Simulation summary

PBEsol predicts that neutral V_O in Ti2SO (space group Imm2) (32-atom cell, from the pure elements) has a formation energy of 5.41 eV.
PBE predicts that neutral V_Se in ordered ZnS0.75Se0.25 (space group P3m1) (32-atom cell, from the pure elements) has a formation energy of 3.29 eV.
SevenNet-0 (machine-learned potential) predicts that neutral V_In (site 3 of 4) in AlIn4As2Sb3 (space group Cm) (30-atom cell, from the pure elements) has a formation energy of 1.09 eV.
LDA predicts that neutral Pt_i in Pt (space group R-3m) (under +2.4% of biaxial strain in the (111) plane, 27-atom cell, from the pure elements) (remark: doubtful) has a formation energy of 6.63 eV.
PBE gives neutral V_Zr in ordered Zr0.25Ti0.75O2 (space group Cm) (48-atom cell, from the pure elements) a formation energy of 13.73 eV.
RPBE gives a neutral H interstitial in VNbO4 (space group P-421m) (24-atom cell, from the pure elements) (remark: doubtful: it includes the strain energy of another functional's geometry) a formation energy of 0.70 eV.
PBE predicts that neutral B_i in PdCoTe4 (space group P2/m) (under -1.6% of biaxial strain in the (001) plane ({10-10} on the underlying hexagonal axes), 24-atom cell, from the pure elements) (remark: doubtful: it includes the strain energy of another functional's geometry) has a formation energy of 2.49 eV.
BLYP gives a neutral Cd vacancy in MgCdTe2 (space group P3m1) (36-atom cell, from the pure elements) (remark: doubtful: it includes the strain energy of another functional's geometry) a formation energy of 1.80 eV.
MACE-MPA-0+D3(BJ) (machine-learned potential) predicts that neutral V_O (next to 1 Mg and 3 Zn) in ordered Mg0.5Zn0.5O (space group P3m1) (32-atom cell, from the pure elements) has a formation energy of 4.94 eV.
PET-MAD-S 1.6+D3(BJ) (machine-learned potential) gives neutral Se_S (site 2 of 3) in ordered WS1.5Se0.5 (space group P3m1) (24-atom cell, from the pure elements) a formation energy of 0.57 eV.
PBE gives neutral V_N in WC-type NbN (space group P-6m2) (36-atom cell, Nb-rich) a formation energy of 1.97 eV.
r2SCAN+rVV10 predicts that neutral V_Te (site 6 of 6) in BiSb3Te6 (space group Cm) (30-atom cell, from the pure elements) (remark: doubtful: it includes the strain energy of another functional's geometry) has a formation energy of 1.67 eV.
PET-OMat-S (machine-learned potential) gives neutral V_Al in BAlP2 (space group R3m) (28-atom cell, from the pure elements) a formation energy of 2.42 eV.
PBE predicts that neutral V_O in CoKO2 (space group I-4) (32-atom cell, from the pure elements) has a formation energy of 2.62 eV.
r2SCAN gives a neutral Ge vacancy (site 1 of 5) in Ge4Si (space group I-4m2) (50-atom cell, Si-rich) a formation energy of 4.02 eV.
PET-OMat-S (machine-learned potential) gives a neutral Pt-on-Ni antisite (next to 1 Co, 4 Fe and 7 Pt) in Fe3CoPt5Ni3 (space group P2/m) (24-atom cell, from the pure elements) a formation energy of 0.07 eV.
PBE predicts that neutral B_i in δ-Al3Pd2 (30-atom cell, Al-rich) has a formation energy of 2.50 eV.
r2SCAN+D3(BJ) gives neutral V_Nb in NbMoS4 (space group P-6m2) (under -1.2% of biaxial strain in the (0001) plane, 24-atom cell, from the pure elements) a formation energy of 5.75 eV.
PBE predicts that neutral V_Si in Si (space group Ia-3) (32-atom cell, from the pure elements) has a formation energy of 1.90 eV. Measurements on Si (Fd-3m) find a vacancy formation energy of 4 eV (high-purity bulk, sealed in hydrogen atmosphere).
PBEsol predicts that a neutral O vacancy (site 1 of 4) in Mg4HfTiO8 (space group P2221) (28-atom cell, from the pure elements) has a formation energy of 6.59 eV.
LDA gives a neutral Ti vacancy in TiCo2Mn (space group Fm-3m) (32-atom cell, from the pure elements) a formation energy of 3.20 eV.
PET-OMat-S (machine-learned potential) gives neutral S_Sn in SnHfS4 (space group P-3m1) (24-atom cell, from the pure elements) (remark: doubtful: it includes the strain energy of another functional's geometry) a formation energy of 2.88 eV.
r2SCAN predicts that neutral V_Si (next to 2 Mo, 5 Si and 3 W) in ordered W0.75Mo0.25Si2 (space group Pmmm) (24-atom cell, from the pure elements) (remark: doubtful: it includes the strain energy of another functional's geometry) has a formation energy of 2.89 eV.
PET-OMat-S (machine-learned potential) gives neutral V_As in B5N2P2As (space group Cm) (40-atom cell, from the pure elements) a formation energy of 2.39 eV.